Calculated properties

We ran r²SCAN on trigonal Cs3NaMoWO8 (P3m1, trigonal) (biaxial ε_∥ = -1%, (0001) plane) and found that its strain normal to the (0001) plane is 0.258 %.
When rhombohedral LiBiS2 (R-3m, rhombohedral) (biaxial ε_∥ = +0.75%, (0001) plane) is calculated with r²SCAN, the strain normal to the (0001) plane is -0.529 %.
We ran r²SCAN on ilmenite-type NaNbO3 (R-3) (-1% biaxial strain in the (0001) plane) and found that its strain normal to the (0001) plane is 0.643 %.
We ran r²SCAN+D3(BJ) on trigonal TiPtS3Se (P3m1, trigonal) (biaxial ε_∥ = +1.6%, (0001) plane) and found that its strain normal to the (0001) plane is -1.700 %.
We ran r²SCAN on trigonal Ba3SrTa2O9 (P-3m1, trigonal) (biaxial ε_∥ = +1%, (0001) plane) and found that its strain normal to the (0001) plane is -1.210 %.
We ran r²SCAN+rVV10 on GeSc2STe3 (R3m) (+1% biaxial strain in the (0001) plane) and found that its strain normal to the (0001) plane is -0.585 %.
We ran r²SCAN on trigonal ScAl5N6 (P3m1, trigonal) (biaxial ε_∥ = -1.5%, (0001) plane) and found that its strain normal to the (0001) plane is 0.936 %.
When CaScCu2Pb2 (P-3m1) (+1% biaxial strain in the (0001) plane) is calculated with r²SCAN, the strain normal to the (0001) plane is -1.721 %.